Relaxed structures from a DFT study of the aqueous cleavage of the Ta-N bond of TaO(OH)2-NHTaO(OH)2 (a cluster model of the oxidised surface of a nitride of Ta) by acid hydrolysis with H3O⁺; 3 further explicit waters, hydrolysis

They can include metastable forms and fragments. Learned potentials proposed many of the starting structures.

The products' complex (14 H, 1 N, 10 O and 2 Ta atoms, charge +1, singlet), relaxed in B3LYP-D4 in a continuum of water:
27
pbc="F F F"
O 0.463 0.243 -1.805
Ta -0.353 1.895 -1.085
O -2.095 0.985 -0.83
O 0.177 2.014 0.6
N 1.504 2.777 -2.086
Ta -0.38 -2.14 1.659
O -1.676 -1.115 0.755
O 0.475 -0.128 2.113
O 0.742 -1.859 -0.253
O 1.356 -2.721 2.28
O -0.923 -3.892 1.063
O -1.192 -2.166 3.408
O -1.096 3.62 -1.572
H -2.65 0.763 -1.595
H -1.192 3.95 -2.478
H 2.258 -2.398 2.143
H 1.372 -0.087 2.48
H -1.862 -0.344 0.156
H -1.719 -4.045 0.531
H 1.688 -2.075 -0.251
H 1.672 3.747 -1.8
H 1.416 2.788 -3.108
H 0.751 0.105 -2.719
H -2.065 -1.785 3.592
H 2.354 2.246 -1.873
H 0.621 -1.058 -0.85
H 0.354 0.679 1.527

The reactants' complex (14 H, 1 N, 10 O and 2 Ta atoms, charge +1, singlet), relaxed in B3LYP-D4 in a continuum of water:
27
pbc="F F F"
O 1.429 0.683 -1.51
Ta 1.383 1.559 0.296
O 3.222 1.262 0.716
O 1.533 3.321 -0.458
N 0.695 -0.521 0.745
Ta -0.954 -1.887 0.102
O -1.961 -0.253 0.701
O -2.482 -2.591 -0.826
O 0.447 -2.988 -0.598
O -1.126 -2.849 1.746
O 0.799 1.967 2.076
O -0.798 1.881 -0.13
O -0.676 -0.774 -1.828
H 3.655 1.35 1.579
H 0.905 3.858 -0.962
H -2.924 -0.292 0.593
H -2.935 -2.303 -1.631
H 1.298 -2.924 -1.053
H 0.05 1.772 2.655
H -1.731 -2.634 2.473
H 1.546 -1.068 0.573
H 1.666 1.263 -2.25
H -0.999 1.986 -1.074
H -1.359 1.099 0.193
H 0.589 -0.53 1.766
H 0.149 -0.187 -1.821
H -1.42 -0.201 -2.071
